DFT results

[HSE06 + transition-state theory with a kT/h prefactor] V_O defect in the interface region of a-Al₂O₃ on a-InGa₃Zn₂O₈, 1.3 Å into the amorphous Al2O3 from interface 2, total charge +2, reaction: H in the O vacancy + H on a nearby anion → the vacancy + H2 (remark: one path at one site in one model; the reactants have a lower arrangement; not checked against measurements): log₁₀ of the forward reaction rate (s⁻¹) including zero-point energy at 125 °C = 3.5, log₁₀ of the forward reaction rate (s⁻¹) including zero-point energy at 400 °C = 7.6
[HSE06 + transition-state theory with a kT/h prefactor] C dangling bond back-bonded to three Si atoms near the interface of SiO₂ on the polar (0001) and (000-1) faces of 4H-SiC, 0.8 Å into the 4H-SiC from interface 2, the C face, (000-1), of 4H-SiC against SiO2, total charge 0, reaction: C• + H2O → C-OH + H (remark: one path at one site in one model; not checked against measurements): log₁₀ of the forward reaction rate (s⁻¹) including zero-point energy at 125 °C = -14.7, log₁₀ of the forward reaction rate (s⁻¹) including zero-point energy at 400 °C = -3.2, log10 k_r (s⁻¹, ZPE-corrected, T = 125 °C) = 1.6, log10 k_r (s⁻¹, ZPE-corrected, T = 400 °C) = 6.4
[r2SCAN+rVV10 + transition-state theory with a kT/h prefactor] model 2 of the SiO₂/Si(001) interface, Si dangling bond (backed by three Si, a centre of the Pb family) near the interface, 1.1 Å into the Si from interface 1, total charge 0, reaction: Si• + H2 → Si-H + H (remark: one path at one site in one model; the released atom ends up bonded, not free; the same calculation in HSE06 missed its lab check): log₁₀ of the forward reaction rate (s⁻¹) including zero-point energy at 125 °C = 3.7, log₁₀ of the forward reaction rate (s⁻¹) including zero-point energy at 400 °C = 7.7
[RPBE + transition-state theory with a kT/h prefactor] AsGaIn≡As• near Al₂O₃ on As-terminated In₀.₅Ga₀.₅As(001), 1.3 Å into the In0.5Ga0.5As from interface 1, the upper As-terminated (001) face of In0.5Ga0.5As against Al2O3, total charge 0, reaction: As-H + H2O → As-OH + H2 (remark: one path at one site in one model; an end point may not be fully relaxed; more than one step, with one saddle converged; not checked against measurements): log₁₀ of the forward reaction rate (s⁻¹) including zero-point energy at 125 °C = -2.6, log₁₀ of the forward reaction rate (s⁻¹) including zero-point energy at 400 °C = 4.0